Calculated properties

According to DFT (r2SCAN), a Ga vacancy near the interface of SiO2 on GaN(1-100) (4.3 Å into the GaN from interface 2, at a site bonded to 4 N) (remark: one site in one model; a metastable level in HSE06; the defect moves or rebonds away from this site; not converged with the cell's size; the same calculation in HSE06 missed its lab check) has an ε(+3/+2) − E_VBM, GaN of 0.50 eV and an ε(+2/+1) − E_VBM, GaN of 0.31 eV.